Calculated properties

| compound | system | theory | remark | result |
|---|---|---|---|---|
| Ta in place of one Si atom in the top plane of the Ru/Si-terminated CsCl-type RuSi(110) surface | - | rev-vdW-DF2 | - | Ta height above the topmost atoms of the clean surface 0.06 angstrom; displacement Δr of Ta from its nominal lattice site 0.06 angstrom; shortest d(Ta–Ru) 2.64 angstrom; shortest d(Ta–Si) 2.86 angstrom; QTAIM charge of Ta 1.18 e; largest host-lattice atomic displacement u<sub>max</sub> 0.14 angstrom |
| Ta substituting for one Ti atom at a depth of 4.5 Å in Ti(0001) | - | rev-vdW-DF2 | magnetic, but relaxed without spin | Ta height above the topmost atoms of the clean surface -4.49 angstrom; displacement Δr of Ta from its nominal lattice site 0.03 angstrom; shortest d(Ta–Ti) 2.88 angstrom; QTAIM charge of Ta -1.79 e; largest host-lattice atomic displacement u<sub>max</sub> 0.06 angstrom |
| Ta in place of one Rh atom 4.0 Å below the Rh(110) surface | - | rev-vdW-DF2 | - | Ta height above the topmost atoms of the clean surface -3.89 angstrom; displacement Δr of Ta from its nominal lattice site 0.06 angstrom; shortest d(Ta–Rh) 2.67 angstrom; QTAIM charge of Ta 1.47 e; largest host-lattice atomic displacement u<sub>max</sub> 0.10 angstrom |
| substitutional Ta at the Al site 4.9 Å below the Al/Sc-terminated Al<sub>3</sub>Sc(111) surface | - | rev-vdW-DF2 | - | Ta height above the topmost atoms of the clean surface -4.89 angstrom; displacement Δr of Ta from its nominal lattice site 0.03 angstrom; shortest d(Ta–Al) 2.82 angstrom; shortest d(Ta–Sc) 2.93 angstrom; QTAIM charge of Ta -0.68 e; largest host-lattice atomic displacement u<sub>max</sub> 0.10 angstrom |
| Ta substituting for one W atom at a depth of 4.4 Å in W(110) | - | rev-vdW-DF2 | - | Ta height above the topmost atoms of the clean surface -4.41 angstrom; displacement Δr of Ta from its nominal lattice site 0.00 angstrom; shortest d(Ta–W) 2.76 angstrom; QTAIM charge of Ta 0.69 e; largest host-lattice atomic displacement u<sub>max</sub> 0.02 angstrom |
| Ta substituting for one Cu atom at a depth of 3.7 Å in Cu(110) | - | rev-vdW-DF2 | - | Ta height above the topmost atoms of the clean surface -3.68 angstrom; displacement Δr of Ta from its nominal lattice site 0.06 angstrom; shortest d(Ta–Cu) 2.58 angstrom; QTAIM charge of Ta 1.02 e; largest host-lattice atomic displacement u<sub>max</sub> 0.15 angstrom |
| (112) slab of tetragonal WSi<sub>2</sub> with one Ta atom substituted at the W site 5.1 Å below its Si-terminated surface | - | rev-vdW-DF2 | - | Ta height above the topmost atoms of the clean surface -5.10 angstrom; displacement Δr of Ta from its nominal lattice site 0.01 angstrom; shortest d(Ta–Si) 2.61 angstrom; QTAIM charge of Ta 0.77 e; largest host-lattice atomic displacement u<sub>max</sub> 0.17 angstrom |
| Ta in place of one Al atom 2.2 Å below the Al/Ir-terminated IrAl(110) surface | - | rev-vdW-DF2 | - | Ta height above the topmost atoms of the clean surface -2.12 angstrom; displacement Δr of Ta from its nominal lattice site 0.13 angstrom; shortest d(Ta–Ir) 2.53 angstrom; shortest d(Ta–Al) 2.98 angstrom; QTAIM charge of Ta 1.54 e; largest host-lattice atomic displacement u<sub>max</sub> 0.15 angstrom |
| Ta_Si defect in the first atomic layer of Si-terminated t-MoSi<sub>2</sub>(112) | - | rev-vdW-DF2 | - | Ta height above the topmost atoms of the clean surface 0.07 angstrom; displacement Δr of Ta from its nominal lattice site 0.19 angstrom; shortest d(Ta–Si) 2.59 angstrom; shortest d(Ta–Mo) 2.60 angstrom; QTAIM charge of Ta 0.75 e; largest host-lattice atomic displacement u<sub>max</sub> 0.17 angstrom |
| one Ta atom filling a single Nb vacancy 3.3 Å beneath the Si-terminated (10-12) facet of NbSi<sub>2</sub> | - | rev-vdW-DF2 | - | Ta height above the topmost atoms of the clean surface -3.28 angstrom; displacement Δr of Ta from its nominal lattice site 0.00 angstrom; shortest d(Ta–Si) 2.61 angstrom; QTAIM charge of Ta 0.82 e; largest host-lattice atomic displacement u<sub>max</sub> 0.02 angstrom |
| Si-terminated TaSi<sub>2</sub>(10-12) slab with Ta substituted at one Si site 0.4 Å below the surface | - | rev-vdW-DF2 | - | Ta height above the topmost atoms of the clean surface -0.10 angstrom; displacement Δr of Ta from its nominal lattice site 0.28 angstrom; shortest d(Ta–Si) 2.64 angstrom; distance from the Ta atom to its nearest Ta neighbor 2.75 angstrom; QTAIM charge of Ta 0.37 e; largest host-lattice atomic displacement u<sub>max</sub> 0.45 angstrom |
| Ta_Si defect 0.6 Å beneath the Ni-terminated (100) surface of δ-Ni<sub>2</sub>Si | axes b < a < c | rev-vdW-DF2 | - | Ta height above the topmost atoms of the clean surface -1.07 angstrom; displacement Δr of Ta from its nominal lattice site 0.47 angstrom; shortest d(Ta–Ni) 2.42 angstrom; QTAIM charge of Ta 1.11 e; largest host-lattice atomic displacement u<sub>max</sub> 0.20 angstrom |
| Al-terminated γ-TiAl(110) with one Al atom replaced by Ta at a depth of 2.7 Å | indices of the four-atom cell | rev-vdW-DF2 | - | Ta height above the topmost atoms of the clean surface -2.73 angstrom; displacement Δr of Ta from its nominal lattice site 0.01 angstrom; shortest d(Ta–Ti) 2.79 angstrom; shortest d(Ta–Al) 2.83 angstrom; QTAIM charge of Ta -1.09 e; largest host-lattice atomic displacement u<sub>max</sub> 0.10 angstrom |
| Ta_Co defect 2.1 Å beneath the Al/Co-terminated (110) surface of CoAl | - | rev-vdW-DF2 | - | Ta height above the topmost atoms of the clean surface -1.67 angstrom; displacement Δr of Ta from its nominal lattice site 0.47 angstrom; shortest d(Ta–Co) 2.38 angstrom; shortest d(Ta–Al) 2.64 angstrom; QTAIM charge of Ta 0.13 e; largest host-lattice atomic displacement u<sub>max</sub> 0.56 angstrom |
| Ta in place of one Al atom in the top plane of the Al/Ni-terminated NiAl(110) surface | - | rev-vdW-DF2 | - | Ta height above the topmost atoms of the clean surface 0.03 angstrom; displacement Δr of Ta from its nominal lattice site 0.03 angstrom; shortest d(Ta–Ni) 2.52 angstrom; shortest d(Ta–Al) 2.90 angstrom; QTAIM charge of Ta 0.89 e; largest host-lattice atomic displacement u<sub>max</sub> 0.08 angstrom |
| Ta incorporated at one Si lattice site in the uppermost plane of the Si-terminated (111) facet of C54 TiSi<sub>2</sub> | axes a < b < c | rev-vdW-DF2 | the clean surface is partly reconstructed | Ta height above the topmost atoms of the clean surface 0.08 angstrom; displacement Δr of Ta from its nominal lattice site 0.29 angstrom; shortest d(Ta–Si) 2.48 angstrom; shortest d(Ta–Ti) 2.57 angstrom; QTAIM charge of Ta 0.04 e; largest host-lattice atomic displacement u<sub>max</sub> 0.21 angstrom |